r²SCAN gives an O atom (bonded to 4 In; 3.49 Å from the defect) at interstitial H (charge -1; as a hydroxyl; nearest metals Zn at 2.3 Å, Zn at 2.6 Å, Zn at 2.6 Å, In at 2.7 Å and Zn at 2.9 Å) in InGaZnO<sub>4</sub> quenched into the amorphous state at 3 K ps⁻¹ (remark: not checked against measurements; a learned potential made the glass; metals trap two of the electrons, and in HSE06 such forms are almost never as stable as charge +1; includes a lasting rearrangement of the glass; without the cell's charged background, about 0.2 eV higher per unit of positive charge; with the core hole its sign may differ) a ΔE<sub>B</sub>(O 1s, initial state) with respect to the pristine-film O average of 0.07 eV and an initial-state O 1s core-level binding energy shift relative to the same atom in the defect-free structure of 0.24 eV.